DFT results

With DFT (PBEsol), we obtain for AlIn3AsSb3 (R3m, no. 160) a DOS within ~0.2 eV of EF of 0.489 states/eV per atom. With DFT-LDA, we obtain for beta-diplatinum silicide ((0001) plane strained biaxially by -4.5%) a DOS within ~0.2 eV of EF of 0.218 states/eV per atom. With DFT (PBE), we obtain for B2 ruthenium monosilicide ((001) plane strained biaxially by +2%) (remark: doubtful) a DOS within ~0.2 eV of EF of 0.143 states/eV per atom. Calculations on CSi3 (P-4m2, no. 115) with DFT (PBE) yield a DOS within ~0.2 eV of EF of 0.110 states/eV per atom.